Within HSE06, a (010)-oriented surface of Cu2CdSiSSe3 (No. 8) (film thickness 4.0 Å) is found to have an average distance from each atom to its closest neighbor of 2.273 Å, a film thickness measured between the outermost atomic centers of 3.771 Å and a shortest interatomic distance of 2.182 Å.
A (100)-oriented surface of Sr2Ca2Mg intermetallic (No. 139) (film thickness 4.2 Å) was studied in PBEsol, where its average distance from each atom to its closest neighbor equals 3.659 Å, its film thickness measured between the outermost atomic centers equals 2.558 Å and its shortest interatomic distance equals 3.621 Å.
Within r2SCAN, a (100)-oriented surface of Cr2Rh3Pt4 intermetallic (No. 12) (film thickness 8.1 Å) (remark: not the ground state; doubtful) is found to have an average distance from each atom to its closest neighbor of 2.624 Å, a film thickness measured between the outermost atomic centers of 6.580 Å and a shortest interatomic distance of 2.595 Å.
A (100)-oriented surface of LaRu2Si2N (No. 139) (film thickness 4.1 Å) was studied in r2SCAN, where its average distance from each atom to its closest neighbor equals 2.065 Å, its film thickness measured between the outermost atomic centers equals 2.171 Å and its shortest interatomic distance equals 1.768 Å.
A (001) film of Pt3AgCu8 (about 13 Å thick ({111} on the underlying cubic axes), with Ni for the outermost Cu) was studied in PBEsol, where its average distance from each atom to its closest neighbor equals 2.557 Å, its geometric thickness (center to center of the outermost atoms) equals 10.72 Å and its distance from a substituted site to the nearest host atom in the film equals 2.540 Å.
The (10-10) surface of Sr2MgNiIn6 (P-3m1) (17.9 Å film) was studied in r2SCAN, where its average distance from each atom to its closest neighbor equals 2.771 Å, its film thickness measured between the outermost atomic centers equals 16.52 Å and its shortest interatomic distance equals 2.477 Å.
Within PBEsol, a (0001)-oriented surface of TaCo2Ni intermetallic (No. 166) (film thickness 12.3 Å) is found to have an average distance from each atom to its closest neighbor of 2.483 Å, a film thickness measured between the outermost atomic centers of 10.28 Å and a shortest interatomic distance of 2.420 Å.
The (010) surface of Co2PtNi3 (Amm2) (7.7 Å film) was studied in PBEsol, where its average distance from each atom to its closest neighbor equals 2.381 Å, its film thickness measured between the outermost atomic centers equals 6.422 Å and its shortest interatomic distance equals 2.317 Å.